Calculated properties

1. TaPtGe [Pnma]: r²SCAN volume per atom 16.0 Å^3/atom
2. RbK2I3 [Immm], (100) surface, 10.0 Å film: r²SCAN+rVV10+SOC (remark: doubtful: it includes the strain energy of another functional's geometry) surface energy per unit area 0.25 J m⁻²
3. Ga3Al2B3P8 [P222], neutral V_P center (next to 1 B), 32-atom supercell, referenced to the pure elements: PBEsol (remark: doubtful) E_form 2.69 eV
4. Pt4Pd3Sb [I4/mmm]: r²SCAN E_form -0.16 eV atom⁻¹
5. MgNi2O4 [Cmcm], neutral F_i center, 42 atoms/cell: r²SCAN near-Fermi-level density of states (DOS, window half-width ≈ 0.4 eV) 0.229 states/eV per atom, M_tot per cell 13 μB, maximum site-projected spin moment 1.185 μB
6. Na3H2I, (100) slab, thickness t ≈ 9 Å (ordered-cell indices), K substitution at the outermost Na sites: HISS electron affinity (EA) 0.67 eV
7. MgFeIr2 [Fm-3m]: LDA calculated energy band gap 0.00 eV
8. KCrO2 [P63/mmc], (11-20) surface, film thickness 6.1 Å: r²SCAN+rVV10 (remark: not the ground state; doubtful: it includes the strain energy of another functional's geometry) surface energy per unit area 1.35 J m⁻²